Simulation summary

PtCoMo3N in No. 198 by r²SCAN => density of states at the Fermi energy 0.72 per eV per atom
CaAl2TeO6 in C2/c by r²SCAN => Ca-site Vzz 2.43 ×10²¹ V/m², quadrupole asymmetry parameter for calcium 0.46, absolute value of eQV_zz/h at the calcium nucleus 2.40 MHz, highest ν_NQR(Ca) 0.503 MHz, Al-site Vzz 2.49 ×10²¹ V/m², quadrupole asymmetry parameter for aluminum 0.91
RhPd3Pt2 in P4/mmm by r²SCAN => mean-field transition temperature TMF 709 K, Curie–Weiss θ 640 K
SnZnAgSc in No. 47 by r²SCAN => Sc-site Vzz 0.48 ×10²¹ V/m², quadrupole asymmetry parameter for scandium 0.73, absolute value of eQV_zz/h at the scandium nucleus 2.54 MHz, highest ν_NQR(Sc) 0.513 MHz, Ag-site Vzz -1.29 ×10²¹ V/m², quadrupole asymmetry parameter for silver 0.92